DFT results

| Crystal | Symmetry | Case | Theory | Remark | Result |
|---|---|---|---|---|---|
| Ba2Bi2S5 | C2/m, no. 12 | (1 1 0) face, thickness t = 9.7 Å | HSE06 hybrid DFT | - | electron affinity 2.16 eV |
| Ni2B | I4/mcm | Sb substituting for Ni, 1 in 16 | DFT (PBEsol) | - | substitution energy 2.63 eV |
| Hf2ZrTiS8 | P3m1, no. 156 | neutral missing sulfur atom (site 1 of 8), 36-atom supercell, elemental reference states | rVV10 | doubtful: the cell isn't fully relaxed | formation energy 3.54 eV |
| Zr8Zn2CdInC4 | Imm2, no. 44 | - | DFT (PBEsol) | - | formation energy -0.62 eV/atom |